DFT results

Calculations on rhombohedral Ba2SbI (R-3m) with r²SCAN+rVV10 yield an enthalpy of formation of -1.7 eV atom⁻¹.
Calculations on tetragonal Ag2MgI4 (I-42m) with r2SCAN meta-GGA yield an enthalpy of formation of -0.7 eV atom⁻¹.
Calculations on BaAg2Sn2 (I4/mmm) with r2SCAN meta-GGA yield an enthalpy of formation of -0.4 eV atom⁻¹.
With r²SCAN+rVV10, we obtain for monoclinic AgIn2Se3I (Cm) an enthalpy of formation of -0.6 eV atom⁻¹.